First-principles data

Formula  Space group  Method  c_v at 298 K [J/g·K]
Cd₂B₂O₅  No. 2  r2SCAN meta-GGA  0.452
B4 ZnO  -  r2SCAN meta-GGA  0.490
Zn₂Sc₂O₅  No. 160  r2SCAN meta-GGA  0.587
Bi₃InSn₂Se₈  No. 12  r²SCAN+rVV10  0.211
Na₂Er₂B₂TeO₁₀  No. 14  r2SCAN meta-GGA  0.430
Sr₄As₂Te  No. 227  r²SCAN+rVV10  0.271
SrC₂O₂N₂  No. 161  r2SCAN meta-GGA  0.562
MnMoF₆  No. 2  r²SCAN+U  0.633